DFT results

With DFT (PBEsol), we obtain for thortveitite-type Sc₂Si₂O₇ an average distance from the Sc site to its 6 nearest neighbors of 2.114 Å.

Calculations on ScSbTe₃ in Cc, no. 9 with DFT (PBE) yield an average distance from the Sc site to its 6 nearest neighbors of 2.993 Å.